First-principles data

Compound  Symmetry  System  Theory  Remark  Heat of formation [eV/atom]
WGe$_{2}$ (tungsten germanide)  No. 139  -  PET-MAD-S 1.6 (machine-learned potential)  -  0.13
ordered ThSi$_{0.5}$Ge$_{0.5}$Te  No. 123  superlattice with 1/1 periodicity  SevenNet-0 (machine-learned potential)  -  -0.97
ordered PdNiSe$_{0.5}$S$_{0.5}$Te  No. 156  superlattice with 1/1 periodicity  PBE+D2  doubtful: it includes the strain energy of another functional's geometry  -0.17
Ag$_{2}$InSn intermetallic  No. 10  superlattice with 3/3 periodicity  DFT (PBE)  doubtful: it includes the strain energy of another functional's geometry  0.07